Simulation summary

When the reaction Al(CH3CH(CH2)CH3)(Cp)* → Al(Cp)* + CH3CH(CH2)CH3* on Al-terminated γ-TiAl(110) is calculated with rev-vdW-DF2 (remark: this method missed its lab check; no saddle, as the path falls straight to the products), the Ea along the proposed path (from the adsorbed reactant) is 0.15 eV.

When the reaction AlH3(N(CH3)3)* → AlH3* + N(CH3)3* on Al/Sc-terminated Al3Sc(111) precovered with 5.2 I per nm² (supercell area of 1.16 nm²) is calculated with optB88-vdW//rev-vdW-DF2 (remark: the same calculation in rev-vdW-DF2 missed its lab check on clean surfaces' barriers; the layer rearranges into a higher form than its reference, and a lower one may exist; no saddle was found on the path), the Ea along the proposed path (from the adsorbed reactant) is 1.16 eV.

We ran optB88-vdW//rev-vdW-DF2 on the reaction Al(EtCp)(CH3)2* → Al(CH3)2* + (EtCp)* on Al-terminated NiAl(100) (remark: the same calculation in rev-vdW-DF2 missed its lab check; an adsorbate's ring lies on the surface, and has nearly left its metal; no saddle, as the path falls straight to the products) and found that its Ea along the proposed path (from the adsorbed reactant) is 0.16 eV.

When AlCl3(ads) → AlCl2(ads) + Cl(ads) on the Mo(110) surface is calculated with r2SCAN+rVV10//rev-vdW-DF2 (remark: the same calculation in rev-vdW-DF2 missed its lab check; it probably has a faster way to split; no saddle, as the path falls straight to the products; further bonds break past the saddle), the Ea along the proposed path (from the adsorbed reactant) is 0.25 eV and the highest energy on the proposed pathway, relative to the vapour-phase reactant is -2.48 eV.

We ran optB88-vdW//rev-vdW-DF2 on the reaction Al(CH3CH(CH2)CH3)2Cl* → Al(CH3CH(CH2)CH3)Cl* + CH3CH(CH2)CH3* on Al/Cu-terminated η2-CuAl(001) (axes b < c < a) (remark: the same calculation in rev-vdW-DF2 missed its lab check; no saddle was found on the path) and found that its Ea along the proposed path (from the adsorbed reactant) is 0.17 eV and its highest energy on the proposed pathway, relative to the vapour-phase reactant is -1.96 eV.

We ran RPBE//rev-vdW-DF2 on dissociation of adsorbed Al(CH3)2Br into adsorbed Al(CH3)Br and CH3 on the Al-terminated (110) surface of D0₂₃ ZrAl3 (remark: no saddle, as the path falls straight to the products; the top lies below the separated reactants or products) and found that its Ea along the proposed path (from the adsorbed reactant) is -0.05 eV and its highest energy on the proposed pathway, relative to the vapour-phase reactant is -0.69 eV.

We ran rev-vdW-DF2 on the reaction Al(Me-amd)(C2H5)* → Al(Me-amd)* + C2H5* on Al-terminated Ni2Al3(10-11) (Me-amd: N,N'-dimethylacetamidinate) (remark: this method missed its lab check; the barrier may be far too high, as the top wasn't joined to the reactant; no saddle, as the path falls straight to the products) and found that its Ea along the proposed path (from the adsorbed reactant) is 1.40 eV.

When the reaction CoH(PF3)4* → Co(PF3)4* + H* on Si-terminated CoSi2(111) precovered with 16.1 Si per nm² (1.49 nm² cell) is calculated with rev-vdW-DF2 (remark: this method missed its lab check on clean surfaces' barriers; no saddle, and the path may rise further), the Ea along the proposed path (from the adsorbed reactant) is 0.26 eV and the highest energy on the proposed pathway, relative to the vapour-phase reactant is -0.26 eV.

When the reaction Co(tmeda)Cl2* → CoCl2* + tmeda* on Co/Si-terminated CoSi(100) precovered with 5.1 CH3 per nm² (1.56 nm² cell, tmeda: tetramethylethylenediamine) is calculated with RPBE//rev-vdW-DF2 (remark: no saddle was found on the path; the reactant is unbound in this method, so this means little; the top lies below the separated reactants or products), the Ea along the proposed path (from the adsorbed reactant) is -0.12 eV.

We ran rev-vdW-DF2 on the reaction Hf(NH3)F* → Hf(NH2)(HF)* on Hf/N-terminated HfN(100) (remark: this method missed its lab check; probably too high; no saddle, and the path may rise further; a reactant or product has no intact minimum) and found that its Ea along the proposed path (from the adsorbed reactant) is 2.40 eV.

We ran r2SCAN+rVV10//rev-vdW-DF2 on the surface step Ir(CH3C(O)CHC(CH2)O)(CO)2* → Ir(CO)2* + CH3C(O)CHC(CH2)O* on the Ir(100) surface (remark: the same calculation in rev-vdW-DF2 missed its lab check; no saddle was found on the path) and found that its Ea along the proposed path (from the adsorbed reactant) is 0.55 eV.

When Ta(CH3O)5(NH2)* → Ta(CH3O)4(NH2)* + CH3O* on the N-terminated ε-TaN(10-11) surface is calculated with r2SCAN+rVV10//rev-vdW-DF2 (remark: the same calculation in rev-vdW-DF2 missed its lab check; an earlier saddle may be higher; no saddle was found on the path), the Ea along the proposed path (from the adsorbed reactant) is 0.03 eV.

We ran RPBE//rev-vdW-DF2 on the reaction Zn(C2H5)(acac)* → Zn(C2H5)* + acac* on Co(0001) (acac: acetylacetonate) (remark: a bond is so stretched that an adsorbate may be little more than its pieces; the path may not begin at the reactant's pose; no saddle, as the path falls straight to the products; the reactant is unbound in this method, so this means little; the top lies below the separated reactants or products) and found that its Ea along the proposed path (from the adsorbed reactant) is -0.04 eV.

We ran r2SCAN+rVV10//rev-vdW-DF2 on the reaction Co(CO)3(NO)* → Co(CO)3* + NO* on Al/Co-terminated CoAl(110) precovered with 2.2 CH3CH(CH2)CH3 per nm² (supercell area of 0.91 nm²) (remark: the same calculation in rev-vdW-DF2 missed its lab check on clean surfaces' barriers; an adsorbed state may be short-lived; it may split as it lands; the layer rearranges into a higher form than its reference, and a lower one may exist; the barrier may be far too high, as the top wasn't joined to the reactant; no saddle, as the path falls straight to the products; the slab's lower magnetic state isn't used) and found that its Ea along the proposed path (from the adsorbed reactant) is 0.47 eV.

We ran r2SCAN+rVV10//rev-vdW-DF2 on the reaction SiH2F2* → SiH2F* + F* on Si-terminated HfSi(210) (axes b < c < a) (remark: the same calculation in rev-vdW-DF2 missed its lab check; no saddle, as the path falls straight to the products) and found that its Ea along the proposed path (from the adsorbed reactant) is 0.27 eV and its highest energy on the proposed pathway, relative to the vapour-phase reactant is -1.24 eV.

We ran optB88-vdW//rev-vdW-DF2 on the splitting of surface-bound SiHCl3 into adsorbed SiHCl2 and one chlorine adatom on the silicon-terminated (112) face of tetragonal MoSi2 precovered with 19.4 molybdenum atoms per square nanometer (supercell area of 1.24 nm²) (remark: the same calculation in rev-vdW-DF2 missed its lab check on clean surfaces' barriers; an adsorbed state may be short-lived; it may split as it lands; no saddle was found on the path; further bonds break past the saddle) and found that its Ea along the proposed path (from the adsorbed reactant) is 0.29 eV.